Crystal	System	Theory	Remark	Result
reaction SiCl* → Cl* + Si* on Si-terminated C49-TiSi2(021) (axes a < c < b)	-	r²SCAN+rVV10//rev-vdW-DF2	not checked against measurements	reaction energy E_rxn, non-interacting separate adsorbates -0.22 eV
Cl on O's site in a stack of amorphous HfO2 between TaN(001) electrodes with 4.8 more O per nm²	d = 2.0 Å from the electrode's outermost plane, interface 1, 2 Hf + 1 Ta coordination, 8.0×10¹³ cm^-2	r²SCAN	one site in one model	number of electrons transferred from the defect to the electrode (Bader) 0.41; closest-neighbor bond length of the Cl atom, to Ta 2.39 angstrom; Bader partial charge of Cl -0.73 e
ZrO2 in the polar orthorhombic Pca2_1 structure with Al replacing 6.25% and Ce replacing 3.12% of the cations, charge-balanced by vacancies on 1.56% of the O sites	zero external stress, single Zr29Al2CeO63 SQS cell, concerted ferroelectric switching via tetragonal geometry	GGA-PBEsol	the same calculation in r2SCAN+rVV10 missed its lab check; real films switch at far lower fields	ideal coercive field from the steepest point of the switching energy profile, forward 7.2 MV/cm; intrinsic switching field from the maximum slope of the energy path, backward 7.0 MV/cm
reactant complex of the gas-phase reaction HfCp2Cl2 + Si(OH)2(OSiH3)2 → Hf(OSi(OH)(OSiH3)2)Cp2Cl + HCl	singlet; second reactant: a molecular model of a geminal silanol; surface modeled: silica	PW6B95-D3(BJ)//ωB97X-D3(BJ)	not checked against measurements	enthalpy change from the free reactants at 298 K -43.4 kJ mol⁻¹